Simulation summary

Within r2SCAN, rhombohedral Na₂PdNpO₆ (R3̄, #148) is found to have a closest Pd–O contact distance of 1.99 angstrom, a closest Np–O contact distance of 2.04 angstrom and a closest Na–O contact distance of 2.35 angstrom.

SrSeO4 (I41/a) was studied in r2SCAN, where its closest Se–O contact distance equals 1.65 angstrom and its closest Sr–O contact distance equals 2.60 angstrom.

Within r2SCAN+rVV10, tetragonal Fe₄S₅ (P4/n, #85) is found to have a closest Fe–S contact distance of 2.24 angstrom.

tetragonal LaPt₂Ga₂ (I4/mmm, #139) was studied in r2SCAN, where its closest Pt–Ga contact distance equals 2.53 angstrom and its closest La–Pt contact distance equals 3.32 angstrom.